Computed values

compound; system; functional; remark; log10 of the reaction probability per collision from the gas (300 °C, if the layer doesn't block it)
reaction MoCp2Cl2* → MoCpCl2* + (Cp)* on Mo(110) precovered with 3.4 C2H5 per nm²; periodic surface cell of 1.75 square nanometres; harmonic transition-state theory on rev-vdW-DF2; "this method missed its lab check on clean surfaces' barriers; any barrier to entering the layer is left out; only an estimate, as no saddle converged; may be too fast, as any rise to the separated fragments isn't counted"; 0.0